Computed values

## KSc(C2O4)2·2H2O [P6222]
r2SCAN+rVV10 results
electron effective mass: 5.30 m0

## Sr₂TeI₂ [P-3m1]
r2SCAN+rVV10 results
electron effective mass: 0.51 m0